Simulation summary

Fm-3m BaO (100)/Fm-3m KBr (110) interface by r²SCAN+rVV10 -> separation work 0.309 J/m^2, shortest nearest-neighbor distance across the interface 2.84 Å, interface dipole (ID) -0.562 eV
Fm-3m NaI(100) on P-421m AgYTe2(001) by r²SCAN+rVV10 -> separation work 0.251 J/m^2, shortest nearest-neighbor distance across the interface 3.16 Å, interface dipole (ID) -0.999 eV
Fm-3m Rh (111)/Pm-3m TaIr3 (111) interface by r²SCAN+rVV10 -> separation work 5.70 J/m^2, shortest nearest-neighbor distance across the interface 2.68 Å, ΔΦ (Rh relative to TaIr3) -0.275 eV
Fm-3m Pt (111)/Pnma Ru2Si (100) interface by r²SCAN+rVV10 -> separation work 4.50 J/m^2, shortest nearest-neighbor distance across the interface 2.32 Å, ΔΦ (Pt relative to Ru2Si) 1.01 eV
Fm-3m PbTe (100)/Fm-3m CdO (100) interface by r²SCAN+rVV10 -> separation work 0.674 J/m^2, shortest nearest-neighbor distance across the interface 2.78 Å, interface dipole (ID) 0.371 eV
Pnma LaScO3 (001)/Pm-3m BaSnO3 (110) interface by r²SCAN+rVV10 -> separation work 3.23 J/m^2, shortest nearest-neighbor distance across the interface 2.03 Å, interface dipole (ID) -0.183 eV
Sc (0001)/cubic perovskite-type KMgF3 (110) by r²SCAN+rVV10 (remark: this method failed a lab check: a work of adhesion's change between two substrates) -> ideal work of separation (W_sep) 1.04 J/m^2, work of adhesion W_ad (at most 2γ_metal) 1.04 J/m^2, contact angle (CA) 108 degrees
P-3m1 SiTe2 (0001)/Fm-3m Li2Se (111) interface by r²SCAN+rVV10 (remark: this method failed a lab check: work of separation) -> separation work 0.268 J/m^2
P63/mmc MoS2 (0001)/Imm2 SrSi6N8 (010) interface by r²SCAN+rVV10 -> separation work 0.305 J/m^2, shortest nearest-neighbor distance across the interface 3.10 Å, interface dipole (ID) 0.0530 eV
C2/m HgCdO2 (100)/Fd-3m Si (111) interface by r²SCAN+rVV10 -> separation work 2.77 J/m^2, shortest nearest-neighbor distance across the interface 1.63 Å, interface dipole (ID) 0.242 eV
Fm-3m BaTe (100)/Pnma SrCaSn (100) interface by r²SCAN+rVV10 -> separation work 0.750 J/m^2, shortest nearest-neighbor distance across the interface 3.14 Å, interface dipole (ID) 0.345 eV
Fm-3m NaCl (100)/Fm-3m LiF (100) interface by r²SCAN+rVV10 -> separation work 0.221 J/m^2, shortest nearest-neighbor distance across the interface 2.67 Å, interface dipole (ID) 0.751 eV
Fm-3m NaBr (100)/F-43m AgI (100) interface by r²SCAN+rVV10 -> separation work 0.204 J/m^2, shortest nearest-neighbor distance across the interface 2.81 Å, interface dipole (ID) -0.991 eV
P213 OsSi (100)/P42/mnm SnO2 (100) interface by r²SCAN+rVV10 -> separation work 2.18 J/m^2, shortest nearest-neighbor distance across the interface 1.63 Å, interface dipole (ID) -1.29 eV
P42/mnm MgF2 (110)/P42/nmc ZrO2 (100) interface by r²SCAN+rVV10 -> separation work 0.805 J/m^2, shortest nearest-neighbor distance across the interface 2.03 Å, interface dipole (ID) 1.77 eV
Pnma BaCl2 (100)/Pnma Rb2ZnCl4 (001) interface by r²SCAN+rVV10 -> separation work 0.337 J/m^2, shortest nearest-neighbor distance across the interface 3.06 Å, interface dipole (ID) 1.38 eV